Computed values

| crystal | symmetry | system | functional | remark | result |
|---|---|---|---|---|---|
| Pd2Al | Pnma, no. 62 | at 300 kelvin | r2SCAN | metallic, and in good metals electrons carry most of the heat; the lattice part leaves out scattering by electrons, so may be too high | lattice thermal conductivity along the a axis 3.2 W m⁻¹ K⁻¹; lattice thermal conductivity κl in the b direction 3.8 W m⁻¹ K⁻¹; lattice part of the thermal conductivity along c 3.4 W m⁻¹ K⁻¹ |
| MgCo2SbO6 | R3, no. 146 | at 300 kelvin | r²SCAN+U | - | κ_lat 14 W m⁻¹ K⁻¹; kL (no isotope scattering) 14 W m⁻¹ K⁻¹; phonon thermal conductivity κph in grains of size 100 nm 7.3 W m⁻¹ K⁻¹; lattice thermal diffusivity 4.9 mm²/s; isochoric volumetric heat capacity 2.93 MJ/(m³ K); anharmonic linewidth/frequency (heat-capacity-weighted, %) 1.1 |
| Sm3Cu3Sb4 | I-43d, no. 220 | at 600 kelvin | r2SCAN | - | κ_lat 1.2 W m⁻¹ K⁻¹; kL (no isotope scattering) 1.3 W m⁻¹ K⁻¹; phonon thermal conductivity κph in grains of size 100 nm 1.0 W m⁻¹ K⁻¹; lattice thermal diffusivity 0.67 mm²/s; isochoric volumetric heat capacity 1.82 MJ/(m³ K); anharmonic linewidth/frequency (heat-capacity-weighted, %) 2.6 |
| Na2PtO3 | Fddd, no. 70 | at 600 kelvin | r2SCAN | - | κ_lat 5.1 W m⁻¹ K⁻¹; kL (no isotope scattering) 5.1 W m⁻¹ K⁻¹; phonon thermal conductivity κph in grains of size 100 nm 3.6 W m⁻¹ K⁻¹; lattice thermal diffusivity 1.5 mm²/s; isochoric volumetric heat capacity 3.49 MJ/(m³ K); anharmonic linewidth/frequency (heat-capacity-weighted, %) 2.7 |
| BaAu2GeSe4 | I222, no. 23 | at 300 kelvin | r²SCAN+rVV10 | - | κ_lat 0.97 W m⁻¹ K⁻¹; kL (no isotope scattering) 0.98 W m⁻¹ K⁻¹; phonon thermal conductivity κph in grains of size 100 nm 0.80 W m⁻¹ K⁻¹; lattice thermal diffusivity 0.67 mm²/s; isochoric volumetric heat capacity 1.45 MJ/(m³ K); anharmonic linewidth/frequency (heat-capacity-weighted, %) 3.1 |
| CdSiSb2 | I-42d | at 600 K | r²SCAN+rVV10 | - | lattice thermal conductivity along the a axis 2.5 W m⁻¹ K⁻¹; lattice thermal conductivity κl in the b direction 2.5 W m⁻¹ K⁻¹; lattice part of the thermal conductivity along c 2.4 W m⁻¹ K⁻¹ |
| Ba3Mn2ZrO9 | P6_3/mmc, no. 194 | at 300 kelvin | r²SCAN+U | - | lattice thermal conductivity along the a axis 5.8 W m⁻¹ K⁻¹; lattice thermal conductivity κl in the b direction 5.8 W m⁻¹ K⁻¹; lattice part of the thermal conductivity along c 5.9 W m⁻¹ K⁻¹ |
| AgRhGeS4 | Imma, no. 74 | at 600 kelvin | r2SCAN | - | lattice thermal conductivity along the a axis 2.4 W m⁻¹ K⁻¹; lattice thermal conductivity κl in the b direction 2.6 W m⁻¹ K⁻¹; lattice part of the thermal conductivity along c 2.4 W m⁻¹ K⁻¹ |
| MgMnF6 | R-3, no. 148 | at 300 kelvin | r²SCAN+U | - | κ_lat 8.5 W m⁻¹ K⁻¹; kL (no isotope scattering) 8.5 W m⁻¹ K⁻¹; phonon thermal conductivity κph in grains of size 100 nm 6.3 W m⁻¹ K⁻¹; lattice thermal diffusivity 3.0 mm²/s; isochoric volumetric heat capacity 2.78 MJ/(m³ K); anharmonic linewidth/frequency (heat-capacity-weighted, %) 2.0 |
| Sr3Ge2O7 | I4/mmm, no. 139 | at 300 kelvin | r2SCAN | - | lattice thermal conductivity along the a axis 9.1 W m⁻¹ K⁻¹; lattice thermal conductivity κl in the b direction 9.1 W m⁻¹ K⁻¹; lattice part of the thermal conductivity along c 5.2 W m⁻¹ K⁻¹ |
| Na2BeGeO4 | P2_1/c, no. 14 | at 300 kelvin | r2SCAN | - | κ_lat 3.7 W m⁻¹ K⁻¹; kL (no isotope scattering) 3.7 W m⁻¹ K⁻¹; phonon thermal conductivity κph in grains of size 100 nm 2.9 W m⁻¹ K⁻¹; lattice thermal diffusivity 1.4 mm²/s; isochoric volumetric heat capacity 2.63 MJ/(m³ K); anharmonic linewidth/frequency (heat-capacity-weighted, %) 2.4 |
| Ba3Fe2WO9 | P-3m1 | at 600 K | r²SCAN+U | - | κ_lat 2.6 W m⁻¹ K⁻¹; kL (no isotope scattering) 2.6 W m⁻¹ K⁻¹; phonon thermal conductivity κph in grains of size 100 nm 2.2 W m⁻¹ K⁻¹; lattice thermal diffusivity 0.87 mm²/s; isochoric volumetric heat capacity 2.96 MJ/(m³ K); anharmonic linewidth/frequency (heat-capacity-weighted, %) 5.0 |